Computed values

Formula	Symmetry	Theory	Result
CoO₂H₂	C2/m	r2SCAN+U+rVV10	largest spin moment within a sphere 2.64 μB
VNbC₂	R3̄m	r2SCAN meta-GGA	largest spin moment within a sphere 0.32 μB
ScYGdSbO₇	Imma	r2SCAN meta-GGA	largest spin moment within a sphere 6.86 μB; mean spin splitting in the top 1 eV of filled states 0.021 eV; mean spin splitting in the bottom 1 eV of empty states 0.013 eV; best other order less best altermagnet 0.0 meV per magnetic atom
BaNiPu2S4	Cmcm	r2SCAN meta-GGA	largest spin moment within a sphere 4.72 μB; best other order less best altermagnet -63 meV per magnetic atom